Computed values

## tantalum vanadium oxide (TaVO5) [Cmcm], temperature: 300
GGA-PBEsol results
lattice thermal conductivity along c at 300 K by the Boltzmann equation in PBEsol: 3.11 W/(m K)

## Hf4NiP2Te2 [P-3m1]
r2SCAN+rVV10 results
share of sunlight that a flat surface absorbs: 50 %
plasmonic quality −ε1/ε2 at 1064 nm: 0.00
reflectance at 1064 nm: 55 %
transmittance of daylight through a film 10 nm thick: 26 %
contrast of the reflectance between polarisations at 1064 nm: 9 points

## yttrium ruthenium silicide (YRu3Si2) [P6/mmm]
r2SCAN, from the Fermi surface results
mean plasma frequency: 5.46 eV

## B4P4N4Se3 [C2/m]
an independent-particle absorption spectrum (r2SCAN, shifted to HSE06's gap) results
birefringence at 589 nm: 0.098
refractive index at 589 nm: 2.19
computed height of the onset of absorption above the band gap: 0.28 eV